{"formula": "hydroxylated α-cristobalite SiO₂(101) with 4.9 single silanols per nm²", "case": "reaction O-SiPh(OMe)2* + H2O → O-Si(OH)(OMe)2* + C6H6 (co-reactant's ligand exchange; following O-H* + SiPh(OMe)3 → O-SiPh(OMe)2* + MeOH; the grafted Si is bonded to one O of the surface), 1.63 nm² slab cell", "xc": "ωB97M-V//r2SCAN+rVV10", "remark": "r2SCAN+rVV10 missed its lab check on barriers", "energy barrier measured from the adsorbed state [eV]": 2.33, "TS energy vs. separated reactants [eV]": 1.61, "reverse activation energy from the adsorbed products [eV]": 2.81}